{"formula": "Ag₂Cr₂O₇ (silver dichromate)", "sg": "C2/m, No. 12", "xc": "SevenNet-0 (machine-learned potential)", "lowest ω_opt(Γ) (< 0 if imaginary) [cm-1]": 15.55}
{"formula": "Fe₃As", "sg": "P6₃/mmc, No. 194", "xc": "HSE06", "lowest ω_opt(Γ) (< 0 if imaginary) [cm-1]": 97.32}
{"formula": "MgCu₂SiSSe₃", "sg": "Cm, No. 8", "xc": "PET-MAD-S 1.6 (machine-learned potential)", "lowest ω_opt(Γ) (< 0 if imaginary) [cm-1]": 61.53}
{"formula": "ordered Sn₀.₅Ge₀.₅O₂", "sg": "Cmmm, No. 65", "xc": "SevenNet-0+D3(BJ) (machine-learned potential)", "lowest ω_opt(Γ) (< 0 if imaginary) [cm-1]": 119.9}
{"formula": "MgPb₃S₄", "sg": "C2/m, No. 12", "xc": "PET-OMat-S (machine-learned potential)", "lowest ω_opt(Γ) (< 0 if imaginary) [cm-1]": 46.12}
{"formula": "Hf₃NiP", "sg": "Cmcm, No. 63", "xc": "PET-OMAD-S (machine-learned potential)", "lowest ω_opt(Γ) (< 0 if imaginary) [cm-1]": 54.29}
{"formula": "Fe₇Al", "sg": "I4/mmm, No. 139", "xc": "PBEsol", "lowest ω_opt(Γ) (< 0 if imaginary) [cm-1]": 186.0}
{"formula": "TaNb₂Mo₃", "sg": "P2/m, No. 10", "xc": "PET-MAD-S 1.6 (machine-learned potential)", "lowest ω_opt(Γ) (< 0 if imaginary) [cm-1]": 95.58}
{"formula": "YZnPb₂", "sg": "P4/nmm, No. 129", "xc": "PET-OMAD-S (machine-learned potential)", "lowest ω_opt(Γ) (< 0 if imaginary) [cm-1]": 35.38}
{"formula": "C₆H₆N₂O₂", "sg": "Pna2₁, No. 33", "case": "at 2 gigapascals", "xc": "HSE06+D3", "lowest ω_opt(Γ) (< 0 if imaginary) [cm-1]": 38.21}
{"formula": "C₁₀H₂F₄O₂S", "sg": "P-1, No. 2", "case": "at 1 gigapascals", "xc": "rVV10", "lowest ω_opt(Γ) (< 0 if imaginary) [cm-1]": 57.44}
{"formula": "V₄W", "sg": "I4/m, No. 87", "xc": "GAM", "lowest ω_opt(Γ) (< 0 if imaginary) [cm-1]": 179.4}